DFT results

isolated Na adatom on H-terminated 4H-SiC(0001) (one H per topmost Si)
functional: rev-vdW-DF2
remark: the same calculation in r2SCAN+rVV10 missed its lab check on barriers
lowest hopping diffusion barrier: 0.025 eV

adsorbate-free Co(0001) surface, ordered monolayer of the phosphonic acid C12H24F3O3P (R-PO(OH)2 → RPO3H* + ½ H2, R = 12,12,12-trifluorododecyl), molecular coverage 3.81 nm⁻², 1 per periodic cell
functional: BEEF-vdW on rev-vdW-DF2 geometries
remark: not checked against measurements
energy of reaction per attached molecule starting from the unfunctionalised substrate and the gas (negative if downhill): -1.66 eV
bare-surface work function Φ_0: 5.14 eV